Al2In2AsSb3 (Cm), As-site Te (next to 3 Al and 1 In), site fraction 1/6 by DFT (PBEsol) (remark: doubtful) → net spin magnetization integrated over the cell 0.331 μ_B, highest spin moment of any atom 0.027 μ_B